Computed values

SevenNet-l3i5 (machine-learned potential) run on K2RbLaI6 (R3, no. 146) finished: arithmetic mean of the Voigt and Reuss shear moduli = 1.77 GPa, Hill-averaged Young's modulus = 4.90 GPa, elastic modulus C11 = 9.85 GPa, elastic modulus C12 = 6.64 GPa, elastic modulus C13 = 6.00 GPa, elastic modulus C33 = 7.25 GPa